DFT results

We ran r2SCAN on Rh$_3$PtSn (space group P-1) and found that its magnetisation is 0.11 T and its spin polarisation at Fermi level is 0.0 %.
When Fe5Ti3O12 (space group P1) is calculated with r²SCAN+U, the formation energy is -2.35 eV per atom.
When monoclinic Cl8K2U (space group C2/m, No. 12) is calculated with r²SCAN+rVV10 shifted to the HSE06 gap, the refractive index at long wavelengths is 2.00, the electronic permittivity is 4.00, the refractive index at 589 nm is 1.64, the birefringence at long wavelengths is 0.247, the birefringence at 589 nm is 0.414 and the onset of direct absorption at 1 per μm is 1.89 eV.
We ran r2SCAN on NiPd$_2$As$_2$ (space group Ibam) and found that its quadrupole coupling size (As) is 29.8 MHz and its highest NQR line (As) is 15.3 MHz.
We ran r²SCAN+U on La$_2$NiIrO$_6$ (space group P2$_1$/c) and found that its mean Bader charge (La) is 2.16 e, its mean Bader charge (Ni) is 1.34 e, its mean Bader charge (Ir) is 1.68 e and its mean Bader charge (O) is -1.22 e.
We ran r2SCAN on TiVN$_2$ (space group P4/mmm) and found that its absorption of a small sphere in water (400 to 700 nm) is 26 μm²/μm³ and its absorption of a small sphere in water (700 to 1350 nm) is 3.2 μm²/μm³.
When ScMg5Cu6 (space group Cmmm) is calculated with r2SCAN, the absorption of a small sphere in water (400 to 700 nm) is 18 μm²/μm³ and the absorption of a small sphere in water (700 to 1350 nm) is 2.7 μm²/μm³.
When CaSmCuO$_3$Cl (space group P4/nmm) is calculated with r²SCAN+U, the mean Bader basin volume (Ca) is 12.4 Å³, the mean Bader basin volume (Sm) is 14.8 Å³, the mean Bader basin volume (Cu) is 10.3 Å³, the mean Bader basin volume (O) is 12.5 Å³ and the mean Bader basin volume (Cl) is 27.3 Å³.